First-principles data

Calculations on the etch step (*NH)2(*O)SiF + H(g) → (*NH)(*O)SiHF + *NH• (H• breaking the Si-N back bond, from the Si side; NH in place of two of the site's O neighbours) on OH-covered SiO₂ (101) surface (α-cristobalite model) with 4.9 (Si-O)3Si-OH groups per nm² (1.63 nm^2 surface supercell) with rev-vdW-DF2//r2SCAN+rVV10 (remark: r2SCAN+rVV10 missed its lab check on barriers; semilocal DFT tends to lower or remove radicals' barriers) yield an intrinsic activation energy (relative to the adsorbed reactant) of 1.18 eV, an ETS relative to the separated reactants of 1.10 eV and an overall barrier height, max(Ej − Ei) for state j after state i of 1.18 eV.
With HSE06-D3(BJ)//r2SCAN+rVV10 with a ωB97M-V cluster correction, we obtain for the etch step H(g) → H (on its neighbour Si), with the surface's Si-Si parted (the first reaction of H• near the Si-Si back bond of (*Si)2(*SiCl)SiCl) on (2×1) Si(100) with Cl on every dimer atom, one each (1.18 nm^2 surface supercell) (remark: r2SCAN+rVV10 missed its lab check on barriers; a lower path may exist; another bond may react more easily; semilocal DFT tends to lower or remove radicals' barriers; the saddle may be that of another motion) an intrinsic activation energy (relative to the adsorbed reactant) of 0.07 eV, an ETS relative to the separated reactants of 0.06 eV, a reverse activation energy of 0.97 eV and an overall barrier height, max(Ej − Ei) for state j after state i of 0.07 eV.